DFT results

Within r2SCAN meta-GGA, the (100) surface of V5Cr [Cmmm] (4.1 Å film) is found to have a surface energy of 2.74 J/m2.
Within r²SCAN+SOC, the (11-20) face of BaYZn2Ge2 [No. 164] (film 6.4 angstroms in thickness) (remark: doubtful: it includes the strain energy of another functional's geometry) is found to have a surface energy of 0.97 J/m2.
Within r2SCAN meta-GGA, the (110) surface of NbRuRhAl [P4mm] (6.3 Å film) is found to have a surface energy of 2.18 J/m2.
Within MACE-MPA-0 (machine-learned potential), the (001) face of Ca3Cu4Ga4 [No. 217] (film 11.1 angstroms in thickness) is found to have a surface energy of 0.95 J/m2.
Within HISS, the (100) face of UNCl [No. 129] (film 3.8 angstroms in thickness) (remark: doubtful: it includes the strain energy of another functional's geometry) is found to have a surface energy of 0.32 J/m2.
Within optB88-vdW, the (110) face of Y2CuGa [No. 225] (film 4.9 angstroms in thickness) (remark: doubtful: it includes the strain energy of another functional's geometry) is found to have a surface energy of 1.21 J/m2.
Within DFT (PBEsol), the (100) surface of La2SnSe5 [Pbam] (12.1 Å film) is found to have a surface energy of 0.45 J/m2.
The (10-10) face of Ti3AsSe3 [No. 176] (film 8.5 angstroms in thickness) was studied in HSE06 hybrid DFT (remark: doubtful: it includes the strain energy of another functional's geometry), where its surface energy equals 0.90 J/m2.
The (101) face of Y2Rh2Au [No. 127] (film 10.1 angstroms in thickness) was studied in MACE-MPA-0 (machine-learned potential), where its surface energy equals 1.20 J/m2.
Within DFT (PBEsol), the (11-20) face of Ti3VCN3 [No. 160] (film 7.4 angstroms in thickness) is found to have a surface energy of 3.08 J/m2.
Within DFT (PBEsol), the (11-20) face of Rb2NaIrCl6 [No. 164] (film 10.5 angstroms in thickness) is found to have a surface energy of 0.16 J/m2.
The (110) surface of KCuH2 [C2/m] (4.2 Å film) was studied in HISS (remark: doubtful: it includes the strain energy of another functional's geometry), where its surface energy equals 0.34 J/m2.
The (110) face of YRhSb [No. 216] (film 4.6 angstroms in thickness) was studied in PET-OMat-S (machine-learned potential), where its surface energy equals 0.94 J/m2.
The (110) surface of MgTiAu4 [P4/mmm] (9.6 Å film) was studied in SevenNet-l3i5 (machine-learned potential), where its surface energy equals 0.62 J/m2.
Within PET-OMAD-S (machine-learned potential), the (010) face of ZrPt4Pd [No. 63] (film 17.8 angstroms in thickness) is found to have a surface energy of 2.29 J/m2.
Within PET-MAD-S 1.6 (machine-learned potential), the (110) surface of MgZrPd2 [Fm-3m] (11.4 Å film) is found to have a surface energy of 1.36 J/m2.
Within HSE06 hybrid DFT, the (110) face of Fe3Pt2Pd [No. 123] (film 7.6 angstroms in thickness) (remark: doubtful: it includes the strain energy of another functional's geometry) is found to have a surface energy of 1.87 J/m2.
Within HSE06 hybrid DFT, the (100) face of GaS [No. 58] (film 10.4 angstroms in thickness) (remark: doubtful: it includes the strain energy of another functional's geometry) is found to have a surface energy of 0.15 J/m2.
Within DFT (PBEsol), the (100) face of CsNaSb [No. 139] (film 8.2 angstroms in thickness) is found to have a surface energy of 0.33 J/m2.
The (010) face of KMnF4 [No. 14] (film 11.5 angstroms in thickness) was studied in DFT (PBEsol), where its surface energy equals 0.27 J/m2.
The (110) face of Pd8ZnIn2 [No. 12] (film 7.8 angstroms in thickness) was studied in HSE06 hybrid DFT (remark: doubtful: it includes the strain energy of another functional's geometry), where its surface energy equals 1.41 J/m2.
The (110) face of BaCa2Sn [No. 63] (film 9.5 angstroms in thickness) was studied in r2SCAN meta-GGA, where its surface energy equals 0.69 J/m2.
Within HSEsol+SOC, the (11-20) face of BaSrRhGe [No. 160] (film 6.5 angstroms in thickness) (remark: doubtful: it includes the strain energy of another functional's geometry) is found to have a surface energy of 0.63 J/m2.
The (100) face of Zn2SiO4 [No. 121] (film 9.4 angstroms in thickness) was studied in DFT-LDA (remark: doubtful: it includes the strain energy of another functional's geometry), where its surface energy equals 1.04 J/m2.
The (100) face of YZnSn2 [No. 129] (film 8.6 angstroms in thickness) was studied in HSEsol (remark: doubtful: it includes the strain energy of another functional's geometry), where its surface energy equals 1.03 J/m2.
Within HSEsol, the (10-10) face of Mg4NiAu2 [No. 166] (film 6.4 angstroms in thickness) (remark: doubtful: it includes the strain energy of another functional's geometry) is found to have a surface energy of 1.19 J/m2.
Within SevenNet-l3i5 (machine-learned potential), the (10-11) face of RuCo6 [No. 148] (film 4.1 angstroms in thickness) is found to have a surface energy of 2.54 J/m2.
The (110) face of CaZnAs [No. 12] (film 11.6 angstroms in thickness) was studied in r²SCAN+SOC (remark: doubtful: it includes the strain energy of another functional's geometry), where its surface energy equals 1.05 J/m2.
The (101) face of PdAuAl4 [No. 123] (film 6.9 angstroms in thickness) was studied in r2SCAN meta-GGA, where its surface energy equals 1.26 J/m2.
The (110) face of antifluorite Rb2O (film 4.7 angstroms in thickness) was studied in r²SCAN+SOC, where its surface energy equals 0.25 J/m2.
The (11-20) face of K6O2Se [No. 162] (film 6.9 angstroms in thickness) was studied in r²SCAN+D3(BJ)-ATM, where its surface energy equals 0.31 J/m2.
Within vdW-DF-cx, the (110) surface of TiPdNiAl [F-43m] (12.8 Å film) (remark: doubtful: it includes the strain energy of another functional's geometry) is found to have a surface energy of 2.07 J/m2.